Computed values

[HSE06] O-site vacancy in 2:1 In:Al amorphous oxide (cation atomic ratio), mean over 3 sites with 3 In around the O site (remark: a learned potential made the glass; not checked against measurements): lowest single-hop barrier (charge +2, the vacancy moves) = 0.59 eV
[HSE06] O-site vacancy in 2:1 Sn:Zn amorphous oxide (cation atomic ratio), mean over sites (remark: a learned potential made the glass; not checked against measurements): lowest single-hop barrier (charge +2, the vacancy moves) = 0.71 eV
[HSE06] fluorine interstitial in melt-quenched amorphous InGaZnO4 (3 K/ps), mean over sites (remark: a learned potential made the glass; not checked against measurements; a lower hop is often missed; one hop doesn't show how mobile it is): lowest single-hop barrier (charge -1, F moves to another place) = 0.98 eV
[HSE06 (relaxed in HSE06)] O_i in a-In-Ga-Zn-O (In:Ga:Zn = 5:1:6), mean over sites (remark: a learned potential made the glass; not checked against measurements; it may sooner change its charge at most sites; a lower hop is often missed): lowest single-hop barrier (charge 0, the O-O bond passes to another pair of O) = 1.47 eV
[HSE06 (relaxed in HSE06)] hydrogen interstitial (H_i) in amorphous In-Si oxide with In:Si = 5:1, mean over sites (remark: a learned potential made the glass; not checked against measurements): lowest single-hop barrier (charge +1, the proton moves to another O) = 0.70 eV